Simulation summary

According to r2SCAN+rVV10, the dangling orbital on indium coordinated by two As and one O in the vicinity of the interface that HfO2 forms with the In-terminated (001) surface of InAs (0.3 Å into the InAs from interface 1, the upper cation-terminated (001) face of InAs against HfO2, total charge 0, reaction: In• + HCl → In-Cl + H) (remark: one path at one site in one model; the released atom ends up bonded, not free; the start is hardly a minimum; not checked against measurements) has an E_IS relative to neutral DB + HCl(g) of 0.40 eV.

At the optB88-vdW//rev-vdW-DF2 level, SiH3 adsorbed on (112)-oriented, Si-terminated tetragonal MoSi2 after prior adsorption of 9.7 F atoms/nm² (simulation cell of 1.24 nm² in the surface plane) (remark: the same calculation in rev-vdW-DF2 missed its lab check on clean surfaces; the surface itself rearranges; may include a further rebuilding of the surface) shows a formation energy referenced to gas-phase SiH4 and H2 of -0.06 eV and a ΔE_ads relative to the clean surface (positive = weaker adsorption) of 0.74 eV.

At the PBEsol on HSE06 geometries level, Al on Hf's site next to Lu on Hf's site in monoclinic HfO2 [P21/c] (charge -1, spin 1/2, about C1 symmetry, nucleus: Lu with 7 O at 2.13 to 2.57 Å, part of the defect, 2.57 Å from the atom with the most spin) (remark: this charge is never the stable one) shows a net spin within the atom's Voronoi cell of 0.013 electrons.

At the rev-vdW-DF2 level, CH3CNCH2(a) → CH3CNCH(a) + H(a) on CoSi2(110)-Co/Si (remark: this method missed its lab check) shows an E_TS − E_IS, with the adsorbed reactant as initial state of 0.89 eV.

According to r²SCAN, an In atom (bonded to 6 O; 3.58 Å from the defect) at interstitial H (charge +1; as a hydroxyl; nearest metals Zn at 2.3 Å, Zn at 2.5 Å, In at 2.6 Å, In at 2.8 Å and In at 2.8 Å) in In-Ga-Zn oxide (amorphous, 3:1:1 metal atomic ratio) (remark: such values missed their lab check, which had only other elements; a learned potential made the glass; includes a lasting rearrangement of the glass) has a ¹¹⁵In quadrupolar coupling constant C_Q of -156 MHz and a quadrupole asymmetry parameter η of 0.74.

At the r²SCAN level, a vacant Zr site (Va_{Zr}) in ZrSiO4 [I4_1/amd] (total magnetic moment 2 μB for q = +2 and 1 μB for q = +1) (remark: the spin is unsure; such values missed their lab check) shows a ħΩ (charge +2, +2/+1 configuration coordinate) of 32 meV, an E_rel (q = +1, from the q = +2 geometry) of 0.75 eV, a dimensionless Huang–Rhys coupling constant S for the defect relaxing in charge state +1 from its charge +2 geometry of 15, a ħΩ (charge +1, +2/+1 configuration coordinate) of 37 meV and an emission FWHM at 0 K for electron capture in charge state +2 of 0.49 eV.

According to r2SCAN with HSE06 band edges, substitutional Re on the Zn site (Re_{Zn}) in ordered inverse spinel Zn2SnO4 [P4_122] (4a site, 6-fold coordinated by O, average neighbour distance 2.13 Å, at the chemical potentials giving the lowest formation energy, μ_Re = 0 eV and μ_Zn = -0.82 eV referenced to the elements) (remark: not checked against measurements) has a formation energy in the +2 charge state with the Fermi level at the valence band maximum of -4.04 eV and a midgap formation energy of -0.76 eV.

According to r2SCAN+rVV10//rev-vdW-DF2, (CH3)2NNH2 adsorbed on Ru(0001) precovered with 3.1 Me-amd per nm² (1.59 nm² cell, Me-amd: N,N'-dimethylacetamidinate) (remark: the same calculation in rev-vdW-DF2 missed its lab check on clean surfaces) has a chemisorption or physisorption energy (negative if bound) of -0.62 eV.

At the r²SCAN level, a near-interface V_O–H defect in the m-HfO2(001)/a-SiO2 stack (at a depth of 5.9 Å in monoclinic HfO2 from interface 1) (remark: one site in one model; a metastable level in HSE06; includes a wider rearrangement of the stack; its depth differs with its charge; the same calculation in HSE06 missed its lab check) shows a Fermi level above the monoclinic HfO2 VBM at which charge states 0 and -1 have equal formation energy of 4.37 eV.

At the ωB97M-V//ωB97X-D3(BJ) level, the gas-phase protolysis Pt(CH3)3Cp + HBr → Pt(CH3)3Br + CpH (remark: this method missed its lab check on activation energies) shows an activation enthalpy at 298 K relative to the separated reactants on the singlet surface of 74.4 kJ mol⁻¹.

At the r2SCAN with half a core hole level, an O atom (of a hydroxyl; neighbours In at 2.23 Å (which has 5 O), In at 2.25 Å (5 O), In at 2.29 Å (6 O); H at 0.993 Å; 0.99 Å from the defect) at interstitial H (charge +1; as a hydroxyl; nearest metals Zn at 2.3 Å, In at 2.6 Å, In at 2.7 Å, In at 2.8 Å and In at 3.0 Å) in a-In-Zn-O (cation ratio In:Zn = 2:1) (remark: such values missed their lab check; a learned potential made the glass) shows an O K-edge absorption onset shift relative to the same atom without the defect of 2.06 eV and an E_centroid(with defect) − E_centroid(without defect) for the same atom's O K-edge absorption of 1.55 eV.

At the HSE06 on r2SCAN geometries level, a Ga atom (bonded to 4 O at 1.82 to 1.87 Å) (the higher in coupling of 2 such) in amorphous Ga-Zn oxide (Ga:Zn = 5:1) (defect-free, quenched sample 5) (remark: such values missed their lab check; a learned potential made the glass) shows a ⁷¹Ga quadrupolar coupling constant C_Q of 20.5 MHz.

At the rev-vdW-DF2 level, the band of the Hf-O stretch of O bonded to Hf and two Zr (mixed with the skeletal bend at Zr bonded to seven O; one mode per cell) at the reacting site before the step HfCl3* → HfCl2* + Cl* (earlier: HfCl4 dissociates at its bond to Cl) on (-111)-oriented monoclinic ZrO2 with a bare surface (lateral cell size 1.3 nm²) (remark: not checked against measurements) shows a surface-normal component of the infrared intensity per cell of 100 km/mol.

According to HSE, a pair made of substitutional La on the Hf site and substitutional Mg on the Hf site (La_{Hf}–Mg_{Hf}) in ordered Hf0.5Zr0.5O2 [Pc] (polar orthorhombic phase, Hf and Zr in alternate (001) planes, charge 0, spin 1/2, about C1 symmetry, nucleus: O with 2 Zr at 2.03 to 2.04 Å and 1 La at 2.36 Å, 2.61 Å from the atom with the most spin) (remark: a lower, rearranged state exists) has a ¹⁷O principal hyperfine coupling constant (smallest in magnitude) of -0.69 MHz, a principal component of A(¹⁷O) with the second-largest magnitude of -0.97 MHz, a ¹⁷O principal hyperfine coupling constant (largest in magnitude) of -16.5 MHz and a core-polarisation term of the isotropic ¹⁷O HFCC of 4.25 MHz.

According to r2SCAN+rVV10//rev-vdW-DF2, the elementary step CH3O* → CH3* + O* on D0₂₃-type ZrAl3(110) with Al termination (remark: not checked against measurements) has a ΔE_rxn (species adsorbed separately) of -0.96 eV.

At the HSE06 ΔSCF level, a Si atom (bonded to 4 N at 1.66 to 1.76 Å; 3.4 Å from the defect's centre; 3.3 Å into the amorphous Si3N4 from the interface at the N face (000-1) of Al0.25Ga0.75N) at an N vacancy (charge -1; 4.0 Å into the amorphous Si3N4 from the interface at the N face (000-1) of Al0.25Ga0.75N) in a stack of Al0.25Ga0.75N with Si3N4 films on its polar faces (remark: atoms' shifts narrowly missed their lab check; one small model of the interface; a bond of the stack has broken; the frozen core made Si's shifts 12% too large in test molecules) shows a Si 2p chemical shift from the average binding energy in the bulk-like region of the amorphous Si3N4 in the absence of the defect of -0.97 eV.

According to r²SCAN, an H atom (neighbours Zn at 1.62 Å (which has 3 O), Zn at 1.73 Å (3 O); nearest O at 2.55 and 2.76 Å) at an O vacancy holding one H (charge 0; as H on metal; the missing O was bonded to 4 Zn; nearest metals Zn at 1.8 Å, Zn at 1.9 Å, Zn at 2.1 Å, Zn at 2.4 Å and Zn at 3.6 Å) in amorphous Ga-Zn oxide (Ga:Zn = 1:5) (remark: a learned potential made the glass; this form is never the stable one in HSE06) has a spin-up minus spin-down s-electron count in the atomic PAW sphere of 0.001 electrons.

According to r²SCAN, an In atom (bonded to 6 O; 3.00 Å from the defect) at interstitial H (charge +1; as a hydroxyl; nearest metals Zn at 2.3 Å, Zn at 2.5 Å, In at 2.8 Å, In at 2.8 Å and In at 3.0 Å) in a-In-Zn-O (cation ratio In:Zn = 1:3) (remark: not checked against measurements; a learned potential made the glass; includes a lasting rearrangement of the glass; without the cell's charged background, about 0.2 eV higher per unit of positive charge; with the core hole its sign may differ) has an initial-state In 1s core-level shift (CLS) from the mean In binding energy in the defect-free film of 0.03 eV and an initial-state chemical shift of the In 1s XPS binding energy from the same atom's defect-free value of 0.18 eV.

At the rev-vdW-DF2 level, an antiparallel bilayer of SnS2 sliding from AbC AcB to AbC BaC stacking (at -4% biaxial strain, sites lettered from the bottom, anions in capitals) (remark: not checked against measurements) shows an interlayer shear strength of 337 MPa.

At the r2SCAN+rVV10 level, a ferroelectric Pca2_1 HfO2(001) film sandwiched between O-terminated RuO2(100) electrodes under short-circuit conditions (8 cation planes thick, rutile RuO2 strained to fit the film, abrupt single-domain model, polarization counted from cubic fluorite, polarized from bottom to top, with one O moved from the film's outermost layer into the electrode at the top interface, one per 79 Å², neutral cell) (remark: this method missed its lab check; an electrode reconstructed; an energy is sensitive to spin) shows an O transfer energy from the film into the electrode of 5.56 eV.

At the PBEsol ΔSCF on r2SCAN+rVV10 geometries level, an O atom (in C5H4F3O2, which has no bond to the surface; bonded to C; accepting 2 H bonds from N; one of 2 alike) of reacted trifluoroacetylacetone (enol) (split into C5H4F3O2 (with no bond to the surface) and H (on N)) on β-Si3N4 (0001) facet functionalized with NH2 at 6.0/nm² and NH at 6.0/nm² (surface coverage 0.67 nm⁻²) (remark: not checked against measurements; other products may be lower) shows a core-level O 1s binding-energy shift (relative to O bonded to C in gaseous Htfac) of -3.03 eV.

According to DD-PBE0, H interstitial in an amorphous In-Ti mixed oxide (In:Ti = 5:1 by moles of metal) (E_F − E_CBM = 0, Δμ = 0 with respect to ½H2) (remark: a learned potential made the glass; not checked against measurements; single trapped electrons weren't searched, and may be lower in hybrids) has a standard deviation over samples of the formation energy at the most stable site, charge +1 of 0.21 eV and a sample-to-sample standard deviation of the defect formation energy at the lowest-energy site (q = -1, only hydride configurations counted at q = -1) of 0.13 eV.

According to ωB97M-V/SMD//B3LYP-D4 with no outer waters, the aqueous conversion of [Cu(C6H8N3O2)(H2O)4]⁺ (octahedral, doublet, ligand bound by 1 amine N and 1 ring N, protonated at ring N) to [Cu(C6H8N3O2)(H2O)2]⁺ (square pyramidal, doublet, ligand bound by 1 amine N, 1 carboxyl O and 1 ring N, protonated at ring N) (balanced by liquid water; ligand, in any protonation state: L-histidinate) (remark: not checked against measurements) has a standard-state Gibbs free energy change (25 °C) of -8.8 kJ mol⁻¹.

According to r²SCAN, a pair made of substitutional Si on the As site and a vacant B site (Si_{As}–Va_{B}) in cubic BAs (global-minimum configuration found for each charge state) (remark: not checked against measurements) has a relaxation volume (charge state -2, electron reservoir at the VBM) of -4.3 Å3, a ΔV_rel (q = -2, E_F = E_C) of -2.0 Å3, a linear strain dependence of the formation energy under in-plane biaxial tension on (001), defect charge -2, Fermi level pinned at the valence band edge of 58 meV/%, a strain derivative of the defect formation energy for uniaxial stress along [110] (tensile strain positive), charge state -2, E_F at the VBM, minimum over defect orientations of -35 meV/% and a maximum strain derivative of the defect formation energy over orientations, uniaxial tension along [110], charge state -2, Fermi level at the VBM of 92 meV/%.